Computed values

## InMe3 adsorbed on α-cristobalite SiO2(101) with 4.9 F per nm², molecular adsorbate, areal density 0.61 nm⁻²
ωB97M-V//r²SCAN+rVV10 results
remark: not checked against measurements
E_slab+ads − E_slab − E_ads,free: -0.49 eV

## trifluoroacetylacetone (enol) adsorbed on bare CoSi2(111), ending in a Si-Co-Si trilayer, molecular adsorbate, areal density 0.91 nm⁻²
r²SCAN+rVV10 results
remark: not checked against measurements; distant slab atoms move, so it may depend on the cell's size
E_slab+ads − E_slab − E_ads,free: -1.71 eV

## NO(ads) on bare monoclinic-phase HfO2(-111), molecular adsorbate, areal density 0.76 nm⁻²
RPBE-D3//r²SCAN+rVV10 results
remark: not checked against measurements
E_slab+ads − E_slab − E_ads,free: -0.37 eV

## adsorbed HCl on the aluminum-terminated (001) surface of θ-phase CuAl2 precovered by 13.7 oxygen atoms per square nanometer, surface cell area 1.46 nm²
rev-vdW-DF2 results
remark: this method missed its lab check on clean surfaces; the surface itself rearranges; the layer rearranges into a lower form than its reference; an adsorbed state may be short-lived; the layer has a lower arrangement that the search missed; may include a further rebuilding of the surface
chemisorption or physisorption energy (negative if bound): 0.09 eV

## SiH2F2(ads) on W(110)
RPBE//rev-vdW-DF2 results
remark: the same calculation in rev-vdW-DF2 missed its lab check
chemisorption or physisorption energy (negative if bound): -1.70 eV
ΔEf (vs. HF(g), SiH4(g), H2(g)): -3.92 eV

## SiH2 adsorbed on TiN(111), with a full layer of NH in the places of the next N, coverage 1.08 per nm², intact
RPBE results
remark: not checked against measurements; an idealized termination
E_slab+ads − E_slab − E_ads,free: -2.32 eV

## thiophene adsorbed on amorphous Si2N2O with 1.7 NH2, 3.4 OH and 3.4 NH per nm², molecular adsorbate, areal density 0.85 nm⁻²
rev-vdW-DF2//r²SCAN+rVV10 results
remark: not checked against measurements; one small patch, and a learned potential made the glass; the surface is metastable, as it has a lower form
E_slab+ads − E_slab − E_ads,free: -0.46 eV

## H2O(ads) on Ir(111)
rev-vdW-DF2 results
remark: this method missed its lab check
chemisorption or physisorption energy (negative if bound): -0.53 eV

## cyclo[C(CO)CHCHCHCH] adsorbed on Rh(211)
r²SCAN+rVV10//rev-vdW-DF2 results
remark: the same calculation in rev-vdW-DF2 missed its lab check; the slab's lower magnetic state isn't used
chemisorption or physisorption energy (negative if bound): -4.29 eV
ΔEf (vs. H2O(g), CH4(g), H2(g)): 6.05 eV

## SiH2 adsorbate on NH2/NH-terminated β-Si3N4(0001) (6.0 NH2 nm⁻², 6.0 NH nm⁻²), molecular adsorbate, areal density 0.67 nm⁻²
r²SCAN+rVV10 results
remark: not checked against measurements
E_slab+ads − E_slab − E_ads,free: -1.87 eV

## SiH2Cl2 adsorbed on bare Si(100), with buckled dimers (p(2×2)), coverage 0.85 per nm², intact
RPBE-D3//r²SCAN+rVV10 results
remark: the same calculation in r2SCAN+rVV10 missed its lab check; at best metastable, as a reacted form is lower in r2SCAN+rVV10
E_slab+ads − E_slab − E_ads,free: -0.36 eV

## SO2 adsorbed on hydroxylated monoclinic ZrO2(-111), with 4.5 bridging OH per nm², coverage 0.75 per nm², intact
HSE06-D3//r²SCAN+rVV10 results
remark: not checked against measurements; a bond of the surface opens
E_slab+ads − E_slab − E_ads,free: -2.05 eV

## MoCl5 on CH3/Mo(110) at a precoverage of 3.6 CH3/nm², surface cell area 1.12 nm²
r²SCAN+rVV10//rev-vdW-DF2 results
remark: the same calculation in rev-vdW-DF2 missed its lab check on clean surfaces; a bond is so stretched that an adsorbate may be little more than its pieces; an adsorbed state may be short-lived; it may split as it lands
chemisorption or physisorption energy (negative if bound): -6.69 eV
change in adsorbate binding energy from the clean surface (positive = weakened, negative = strengthened): 0.26 eV

## CH3CH(CH3)NC(CH3)NC(CH3)CH3 on Al/Ni-terminated NiAl(110)
r²SCAN+rVV10//rev-vdW-DF2 results
remark: the same calculation in rev-vdW-DF2 missed its lab check
chemisorption or physisorption energy (negative if bound): -1.94 eV
ΔEf (vs. CH4(g), NH3(g), H2(g)): 7.01 eV

## GaMe3 adsorbed on bare Al(111), molecular adsorbate, areal density 0.91 nm⁻²
r²SCAN+rVV10 results
remark: this method missed its lab check; at best metastable, as a reacted form is lower in r2SCAN+rVV10
E_slab+ads − E_slab − E_ads,free: -0.58 eV

## atomic chlorine on the bare GaN(10-10) surface, coverage of 1.01 nm⁻²
ωB97M-V//r²SCAN+rVV10 results
remark: not checked against measurements
E_slab+ads − E_slab − E_ads,free: -2.69 eV
adsorption energy relative to ½ Cl2: -1.44 eV